r2SCAN meta-GGA run on Hf4Sb3Te5 (space group Pmm2, #25) finished: G-modulus = 51 GPa, Young's modulus (Y) = 125 GPa
r2SCAN+U run on K2Mn2VO4(AsO4) (space group R3, #146) finished: G-modulus = 25 GPa, Young's modulus (Y) = 66 GPa
r2SCAN+rVV10 run on SbSe2 (space group C2/m) finished: G-modulus = 14 GPa, Young's modulus (Y) = 35 GPa
r2SCAN meta-GGA run on Al2TiO5 (space group C2/c, #15) finished: G-modulus = 129 GPa, Young's modulus (Y) = 326 GPa; vs observed: Al2TiO5 (Cmcm): Young's modulus 13 GPa